DFT-PBE predicts that LuIn3 (Pm-3m) (remark: doubtful) has a mean Fermi velocity of 7.240 10⁵ m/s.

DFT-PBE gives NiAs-type platinum monobismuthide a mean Fermi velocity of 8.813 10⁵ m/s.

DFT-PBEsol gives L10 NiCu (P4/mmm) a mean Fermi velocity of 2.954 10⁵ m/s.

DFT-PBEsol predicts that SbSe3 (P4/mmm) (remark: doubtful) has a mean Fermi velocity of 10.58 10⁵ m/s.

PW91 gives InGaNAs (R3m) (remark: doubtful) a mean Fermi velocity of 3.692 10⁵ m/s.

DFT-PBEsol predicts that hexagonal nickel(II) sulfide (remark: doubtful) has a mean Fermi velocity of 3.549 10⁵ m/s.

DFT-PBE predicts that InAlNSb (P3m1) (remark: doubtful) has a mean Fermi velocity of 3.994 10⁵ m/s.

DFT-PBE gives B1 lanthanum antimonide a mean Fermi velocity of 6.004 10⁵ m/s.

optB88-vdW predicts that PtCu (P-6m2) has a mean Fermi velocity of 7.431 10⁵ m/s.

SCAN gives fcc cadmium (remark: doubtful) a mean Fermi velocity of 13.91 10⁵ m/s.

DFT-PBEsol predicts that hexagonal close-packed rhenium (remark: doubtful) has a mean Fermi velocity of 5.008 10⁵ m/s.

DFT-PBE gives L12 Fe3Ni (Pm-3m) (remark: doubtful) a mean Fermi velocity of 2.572 10⁵ m/s.

DFT-PBE gives MnRh (Pm-3m) (remark: doubtful) a mean Fermi velocity of 3.588 10⁵ m/s.

DFT-PBEsol predicts that Se (selenium) (Pbam) (remark: doubtful) has a mean Fermi velocity of 10.96 10⁵ m/s.

DFT (r2SCAN) gives TiS (titanium monosulfide) (P-6m2) a mean Fermi velocity of 2.420 10⁵ m/s.

WC gives AuCu3-type LuGa3 (remark: doubtful) a mean Fermi velocity of 7.506 10⁵ m/s.